Q: What does r²SCAN+rVV10 give for a Cl atom occupying a Se lattice site (next to 3 W) in NbWSe4 in P-6m2 (25% Cl doping)?
A: The average DOS within approximately ±0.4 eV of the Fermi level is 0.715 states/eV per atom.

Q: What does r²SCAN+rVV10 give for O substituting for N (site 4 of 4) in YSc2N3 in P2/m (1 in 12) (remark: doubtful: it includes the strain energy of another functional's geometry)?
A: The ΔE_sub is -3.00 eV.

Task: estimate the SevenNet-l3i5 (machine-learned potential) result for a neutral Pd-on-Zn antisite (next to 8 Cd, 2 Pt and 2 Zn) in PdPtCd4Zn2 in Pmm2 (vs. pure elements, 32 atoms/cell).
Answer: formation energy -0.59 eV

Task: estimate the DFT (LDA) result for beta-gallium(II) selenide.
Answer: hole effective mass (harmonic mean over directions) 0.202 mₑ
When it is measured, the hole mass is 0.2 m_e (hexagonal, along c).

Task: estimate the DFT-PBEsol result for a neutral In-on-Sb antisite (site 3 of 4) in In5AlSb6 in Pmm2 (calculated in a cell of 24 atoms) (remark: doubtful).
Answer: total spin moment m_s of the cell 0.189 Bohr magnetons and max. atomic spin moment m_s 0.014 Bohr magnetons

Task: estimate the DFT-r2SCAN result for a Zn atom occupying an As lattice site in RhNiAs in P4/nmm (25% Zn doping) (remark: doubtful).
Answer: average DOS within approximately ±0.4 eV of the Fermi level 0.627 states/eV per atom

Task: estimate the DFT-PBEsol result for the (001) surface of Al2Si2O7 in C2/c (8.8 Å film).
Answer: average nearest-neighbour interatomic distance 1.643 Å, extent of the slab's atomic coordinates along the surface normal 7.204 Å and shortest interatomic distance d_min 1.595 Å

Q: What does PBE0@PBE give for an atomically thin sheet of HfSSe in Cm (2-layer slab)?
A: The calculated direct gap E_g,dir is 2.308 eV.

Q: What does DFT (LDA) give for C54 titanium digermanide in Fddd?
A: The formation energy is -0.53 eV atom⁻¹.

Task: estimate the HSE06@PBE result for the (11-20) surface of GaAl2AsSb2 in P3m1 (8.6 Å film).
Answer: calculated band gap E_g 1.40 eV

Q: What does DFT-PBEsol give for the (110) surface plane of Cs (caesium) in Fm-3m (thickness t = 10.7 Å)?
A: The surface energy per unit area is 0.08 J m⁻².

Task: estimate the PET-MAD-S 1.6 (machine-learned potential) result for HfZrN2 (11-20) in P-6m2 (thickness t = 9.4 Å).
Answer: surface energy per unit area 2.66 J m⁻²

Task: estimate the DFT-PBEsol result for the (110) surface plane of SrB6 (strontium boride) in Pm-3m (thickness t = 5.9 Å).
Answer: surface energy per unit area 2.97 J m⁻²

Task: estimate the DFT-r2SCAN result for a Se atom occupying a S lattice site in TaNbS8 in P422 (12.5% Se doping).
Answer: average DOS within approximately ±0.4 eV of the Fermi level 0.229 states/eV per atom

Task: estimate the DFT-r2SCAN result for TiV3Co2Pd2Si4 in Pm.
Answer: average DOS within approximately ±0.4 eV of the Fermi level 0.615 states/eV per atom

Q: What does DFT-r2SCAN give for TaNbGa6 in P4/mmm?
A: The average DOS within approximately ±0.4 eV of the Fermi level is 0.175 states/eV per atom.

Q: What does optB88-vdW give for eta-AuSn4 in Ccce (remark: doubtful: it includes the strain energy of another functional's geometry)?
A: The formation energy is 0.04 eV atom⁻¹.
In experiments on AuSn4 (η, Aea2), the formation enthalpy is -38.7 kJ/mol (273 K).

Q: What does vdW-DF give for a neutral Li-on-Nb antisite in Li2NbBiO6 in R3 (vs. pure elements, 40 atoms/cell) (remark: doubtful: it includes the strain energy of another functional's geometry)?
A: The formation energy is 10.00 eV.

Task: estimate the DFT-r2SCAN result for K2Pb3P in R-3m.
Answer: ρ 6.441 g/cm3, average nearest-neighbour interatomic distance 3.343 Å, a 6.522 Å, lattice constant c 15.34 Å, mean interatomic distance between lead and its 6 nearest neighbouring atoms 3.232 Å and mean interatomic distance between phosphorus and its 6 nearest neighbouring atoms 3.176 Å

Q: What does vdW-DF-cx give for B2 NiMn in Pm-3m?
A: The formation energy is 0.04 eV atom⁻¹.

Task: estimate the MACE-MPA-0 (machine-learned potential) result for VAg3 in Pm-3m.
Answer: average volume per atom 17.7 Å3/atom

Q: What does MACE-MPA-0 (machine-learned potential) give for TiWN2 (11-20) in P-6m2 (thickness t = 8.5 Å)?
A: The surface energy per unit area is 2.05 J m⁻².

Task: estimate the DFT-PBEsol result for a Ti atom occupying a Sc lattice site (8-fold site) in Sc5Si3 in P6_3/mcm (5% Ti doping) (remark: doubtful: the average over energy may be far from the value at the Fermi level itself, and can even change the other way).
Answer: average DOS within approximately ±0.4 eV of the Fermi level 0.744 states/eV per atom

Q: What does DFT-PBE give for a neutral Ti-site vacancy (site 2 of 2) in WTi3N4 in P-3m1 (vs. pure elements, 32 atoms/cell) (remark: doubtful: it includes the strain energy of another functional's geometry)?
A: The formation energy is 2.73 eV.